Q: What does r2SCAN meta-GGA give for the Al_Ru–Ti_Ru defect pair in Ru (space group P6₃/mmc, no. 194) (96-site supercell, pair separation 2.79 Å, lattice-site separation 2.71 Å, 4 common host neighbors)?
A: The minimum Ti-Ru distance is 2.64 angstrom and the offset Δr(Ti) from the lattice site is 0.03 angstrom.